We ran DD-PBE0 on HSE06 geometries on Y on Hf's site next to a vacancy of O in HfO2 (space group Pca21) (charge +2, spin 1/2, on the O site with 3 Hf at a mean 2.10 Å, about C1 symmetry, nucleus: Hf with 7 O at 2.08 to 2.23 Å, 2.11 Å from the atom with the most spin) (remark: the electron may be partly the host's own; the isotropic part lacks core polarization) and found that its A_iso(¹⁷⁷Hf) is -15.6 MHz and its ¹⁷⁷Hf anisotropic hyperfine parameter b (A∥ = a + 2b) is -0.42 MHz.